First-principles data

* baddeleyite-type HfO₂, Co replacing Hf (Co_Hf), total magnetic moment 4 μB for q = -1 and 3 μB for q = -2: HSE06 (remark: the host also self-traps holes; from an extrapolated curve; such barriers missed their lab check, and real ones can be far lower) classical hole-capture energy barrier from the crossing of the configuration-coordinate curves, initial charge -2 0.43 eV